DFT results

SrY2S4 in P2/m by PBEsol => volume 26 Å³/atom
YScRh2Te2 in P-4m2 by PET-OMat-S (machine-learned potential) => lowest optical phonon at the zone centre (negative if imaginary) 107.2 cm⁻¹
P4Se3 in R-3m by SCAN+rVV10 => volume 21 Å³/atom
AgAlSiTe2Se2 in C2, ordered C2 structure with 33% unlike-atom pairs by r²SCAN => energy relative to the C2 order with 100% unlike pairs 25.74 meV/atom